Simulation summary

LaYMn2Os2P4 (C222) by r2SCAN => density 8.765 g/cm³, mean distance to the nearest neighbour 2.458 Å, lattice constant a 5.682 Å, lattice constant b 9.870 Å, lattice constant c 5.689 Å, mean distance from the Os site to its 4 nearest neighbours 2.288 Å